First-principles data

hcp Ru(0001) / 7 atomic planes of N-terminated rock-salt TiN(111) / fcc Rh(111) junction, bottom/middle/top, surface cell ratio 9:7:9, ε_max = 1.4%, in-plane rotation of close-packed rows between adjacent crystals 19° (lower interface), 19° (upper interface)
functional: LAK + Landauer transport
remark: the same calculation in r2SCAN missed its lab check on sharp joins of pure metals; an idealized interface
resistance-area product: 2.23 fΩ m²
electron reflection coefficient R (mean), bottom Ru side incidence: 79.0 %
electron reflection coefficient R (mean), top Rh side incidence: 83.6 %
ballistic Landauer conductance per unit area: 0.3649 ×10¹⁵ S/m²

the gas-phase reaction ZrMeCl3 → ZrMeCl2 + Cl
functional: a collision-limit estimate on r²SCAN-D4//PBE0-D3(BJ)
remark: not checked against measurements
log10 of the upper limit to the high-pressure-limit rate constant (s⁻¹) at 200 °C: -37.7
log10 of the upper limit to the high-pressure-limit rate constant (s⁻¹) at 300 °C: -28.1
log10 of the upper limit to the high-pressure-limit rate constant (s⁻¹) at 400 °C: -21.3